First-principles data

Formula	Space group	Case	Theory	Remark	Result
Hf3O3N2	#8	nitrogen-site sulfur, Wyckoff position 2a (0.82, 0, 0.06)	HSE06 hybrid DFT	further charges may be stable	transition level (+1/-1) above Ev 3.99 eV; transition level (+1/-1) below Ec 0.56 eV; double acceptor level (-1/-2) above Ev 4.29 eV; double acceptor level (-1/-2) below Ec 0.26 eV
alpha-silicon nitride	#159	silicon-site beryllium, Wyckoff 6c, x = 0.09, y = 0.83, z = 0.29	DD-RSH-CAM	further charges may be stable	acceptor level (0/-1) above Ev 1.59 eV; acceptor level (0/-1) below Ec 5.70 eV; double acceptor level (-1/-2) above Ev 2.44 eV; double acceptor level (-1/-2) below Ec 4.86 eV
ordered SrSe0.2S0.8	#12	sulfur vacancy, site multiplicity 4, Wyckoff letter i, coordinates 0.4, 0, 0.1	r2SCAN+rVV10 with HSE06 band edges	further charges may be stable	double donor level (+2/+1) above Ev 1.48 eV; double donor level (+2/+1) below Ec 1.81 eV; donor level (+1/0) above Ev 2.76 eV; donor level (+1/0) below Ec 0.53 eV
low-temperature La2WO6	-	oxygen vacancy, Wyckoff position 4a (0.17, 0.3, 0.25)	DD-RSH-CAM	further charges may be stable	double donor level (+2/+1) above Ev 4.44 eV; double donor level (+2/+1) below Ec 1.36 eV; donor level (+1/0) above Ev 4.91 eV; donor level (+1/0) below Ec 0.88 eV
Na4AgF5	#71	fluorine-site oxygen, Wyckoff position 2d (0.5, 0, 0.5)	HSE06 hybrid DFT	further charges may be stable	acceptor level (0/-1) above Ev 1.79 eV; acceptor level (0/-1) below Ec 1.89 eV
Bi4Cu4S9	#62	sulfur-site bromine, Wyckoff 4c, x = 0.03, y = 0.25, z = 0.88	r2SCAN with HSE06 band edges	further charges may be stable	transition level (+1/-1) above Ev 1.49 eV; transition level (+1/-1) below Ec 0.06 eV
alpha-Al2O3	R-3c	Si on Al's site next to Zn on Al's site	PBE0	-	double donor level (+2/+1) above Ev 0.61 eV; donor level (+1/0) above Ev 0.91 eV; transition level (0/-2) above Ev 7.76 eV
Ba2MgB6O12	#148	oxygen-site nitrogen, 18f site at (0.05, 0.22, 0.41)	DD-RSH-CAM	-	donor level (+1/0) above Ev 1.77 eV; donor level (+1/0) below Ec 7.71 eV; acceptor level (0/-1) above Ev 4.24 eV; acceptor level (0/-1) below Ec 5.24 eV
hexagonal La2O3	P-3m1	F on O's site next to a vacancy of La	PBE0	the host may rearrange around F_O–v_La(+1); the host may rearrange around F_O–v_La(0); F_O–v_La can rearrange into a lower defect	donor level (+1/0) above Ev 1.36 eV
La2MgNiO6	R-3	La vacancy	r2SCAN with HSE06 band edges	further charges may be stable	triple acceptor level (-2/-3) above Ev 1.03 eV; triple acceptor level (-2/-3) below Ec 1.65 eV
HfZrO4	Pc	Sr on Hf's site, an ordered alloy	r2SCAN meta-GGA	the host may rearrange around Sr_Hf(+2); the host may rearrange around Sr_Hf(+1)	double donor level (+2/+1) above Ev 0.00 eV
ordered Hg0.5Zn0.5S	#8	zinc vacancy, Wyckoff position 2a (0.75, 0, 0.24)	r2SCAN with HSE06 band edges	further charges may be stable	transition level (+4/+2) above Ev 0.08 eV; transition level (+4/+2) below Ec 1.44 eV; transition level (+2/0) above Ev 0.45 eV; transition level (+2/0) below Ec 1.07 eV; transition level (0/-2) above Ev 0.62 eV; transition level (0/-2) below Ec 0.90 eV
AlN (aluminum nitride)	-	carbon-zirconium pair (C_N–Zr_Al)	PBE0	-	transition level (+3/+1) above Ev 0.41 eV; donor level (+1/0) above Ev 1.51 eV; acceptor level (0/-1) above Ev 5.89 eV
o'-phosphorus pentoxide	#62	oxygen vacancy, 8d: 0.13, 0.0, 0.29	HSE06 hybrid DFT	-	transition level (+2/0) above Ev 2.90 eV; transition level (+2/0) below Ec 4.53 eV; transition level (0/-2) above Ev 5.09 eV; transition level (0/-2) below Ec 2.34 eV
Ge(SeO3)2	#14	interstitial oxygen	r2SCAN with HSE06 band edges	further charges may be stable	donor level (+1/0) above Ev 0.46 eV; donor level (+1/0) below Ec 5.37 eV; transition level (0/-2) above Ev 3.86 eV; transition level (0/-2) below Ec 1.97 eV
benitoite-type BaSnSi3O9	-	oxygen vacancy, 6k site at (0.42, 0.28, 0.25)	HSE06 hybrid DFT	further charges may be stable	transition level (+2/0) above Ev 2.63 eV; transition level (+2/0) below Ec 3.17 eV
ordered MgTe0.75S0.25	#31	interstitial magnesium	HSE06 hybrid DFT	further charges may be stable	double donor level (+2/+1) above Ev 2.21 eV; double donor level (+2/+1) below Ec 1.13 eV; donor level (+1/0) above Ev 2.71 eV; donor level (+1/0) below Ec 0.62 eV
B-type yttrium oxide	-	interstitial yttrium	r2SCAN with HSE06 band edges	-	triple donor level (+3/+2) above Ev 4.51 eV; triple donor level (+3/+2) below Ec 1.09 eV; double donor level (+2/+1) above Ev 4.88 eV; double donor level (+2/+1) below Ec 0.73 eV
BaHf(BO3)2	#167	boron vacancy	r2SCAN with HSE06 band edges	further charges may be stable	triple acceptor level (-2/-3) above Ev 2.76 eV; triple acceptor level (-2/-3) below Ec 3.83 eV
CuCdAlTe3	#8	cadmium-site lithium	HSE06 hybrid DFT	-	acceptor level (0/-1) above Ev 0.04 eV; acceptor level (0/-1) below Ec 1.47 eV
wurtzite GaN	P63mc	P on Ga's site	HSE06 hybrid DFT	further charges may be stable	double donor level (+2/+1) above Ev 3.09 eV; double donor level (+2/+1) below Ec 0.11 eV; donor level (+1/0) below Ec 0.03 eV
stannite Cu2CdSiTe4	I-42m	Al on Si's site	r2SCAN+rVV10 with HSE06 band edges	-	acceptor level (0/-1) above Ev 0.04 eV; acceptor level (0/-1) below Ec 1.25 eV
ordered Hg0.75Zn0.25S	#215	mercury-site lanthanum	r2SCAN+rVV10 with HSE06 band edges	-	donor level (+1/0) above Ev 1.04 eV; donor level (+1/0) below Ec 0.00 eV
Sc3InS6	#146	sulfur-on-indium antisite	HSE06 hybrid DFT	-	donor level (+1/0) above Ev 0.97 eV; donor level (+1/0) below Ec 1.43 eV; acceptor level (0/-1) above Ev 0.98 eV; acceptor level (0/-1) below Ec 1.42 eV